formula, symmetry, system, method, remark, result
ZrCo4Cu, F-43m, "Au substituting for Cu, 1 in 4", PBEsol+DMFT, -, largest persistent d-electron local moment in the paramagnet 0.607 μ_B; largest unscreened (instantaneous) d-shell local moment 1.537 μ_B
Ca2Ir3ZnGa4, P-4m2, "neutral antisite Ir on the Ca sublattice, 30-atom supercell, referenced to the pure elements", r²SCAN, -, E_form 3.68 eV
V3W6Cr2, C2/m, "(110) surface, 8.5 Å film", r²SCAN, -, surface energy 3.53 J m-2
Ti2ZnSb3, P-4m2, "neutral Zn-on-Sb antisite (5-fold site), 24-atom cell", GGA-PBEsol, -, density of states N(E) averaged over approximately EF ± 0.4 eV 0.707 states/eV per atom
Rb2Zn3O4, C2/c, "neutral Zn vacancy (site 2 of 2), calculated in a cell of 36 atoms", LDA, -, M_tot per cell 1.917 μ_B; largest on-site spin moment 0.255 μ_B
MgHgZn2TeSe3, Cm, -, HSE06, -, computed energy gap 1.74 eV
W2Mo2Co, Cm, -, HISS, -, computed energy gap 0.00 eV
ordered Ti2CGe0.5Sn0.5, P-6m2, -, HSE06, doubtful: it includes the strain energy of another functional's geometry, E_f -0.88 eV per atom
MnFe5CoNi5, P4mm, "Cu atom occupying a Ni lattice site (site 2 of 5), 20% Cu doping", LDA, -, density of states N(E) averaged over approximately EF ± 0.4 eV 1.133 states/eV per atom; spin polarization near EF -8.85 %; M_tot per cell 14.49 μ_B; largest on-site spin moment 2.364 μ_B
ordered InP0.5Sb0.5, Amm2, "(110) surface, 6.4 Å thick", LDA, -, work function Φ 4.42 eV
MgV2O4, I41/amd, "Mn substituting for V, 1 in 8", SCAN+rVV10, not the ground state, density of states N(E) averaged over approximately EF ± 0.4 eV 0.353 states/eV per atom; spin polarization near EF 99.89 %; M_tot per cell 18 μ_B; largest on-site spin moment 4.070 μ_B
Ca2Mg3Zn, R-3m, "neutral Mg vacancy, 24-atom cell, from the pure elements", BEEF-vdW, doubtful: it includes the strain energy of another functional's geometry, E_form 0.88 eV
Au3Cu2, C2/m, "(001) surface, 8.9 Å thick", r²SCAN+SOC, "doubtful: the k-mesh, or the interpolation on it, may be too coarse", work function Φ 4.90 eV
Sr2Sc2O5, C2/m, "(010) surface, 6.2 Å thick", GGA-PBEsol, -, ionization energy 4.19 eV
Zr2SOH2Br2, Pm, -, SevenNet-l3i5+D3(BJ) (machine-learned potential), -, formation energy referenced to the R3m phases of ZrSHBr and ZrOHBr -1.925 meV atom⁻¹
Mo2Ir5Pt, Amm2, -, MACE-MPA-0 (machine-learned potential), -, E_f -0.28 eV per atom
RbAu2PSe4, I222, -, TM, -, computed min. direct gap 1.497 eV
Sr2Pt2Al3, C2/m, -, BEEF-vdW, -, density of states N(E) averaged over approximately EF ± 0.2 eV 0.425 states/eV per atom
Co2NiCu3Al6, P1, "Li atom occupying a Cu lattice site (site 2 of 3), 1 in every 9 substituted", HSE06, doubtful, M_tot per cell 6.905 μ_B
Zr10CrSb4As, C2, "neutral antisite As on the Sb sublattice, 32-atom supercell, referenced to the pure elements", GGA-PBEsol, -, E_form -0.43 eV
ordered In0.2Ga0.8As0.2Sb0.8, R3m, -, LDA, -, density of states N(E) averaged over approximately EF ± 0.4 eV 0.060 states/eV per atom
Mg4Ta3MnN8, R-3m, "F atom occupying a N lattice site (next to 3 Mg and 3 Ta), 1 in every 16 substituted", r²SCAN, -, energy of substitution -0.03 eV
BaNi2Ge, P63/mmc, -, PET-OMat-S (machine-learned potential), without LO-TO splitting, highest optical phonon frequency at Γ 243 1/cm
SrMg5In2, Immm, "Al atom occupying an In lattice site, 1 in every 6 substituted", GGA-PBEsol, -, energy of substitution 0.47 eV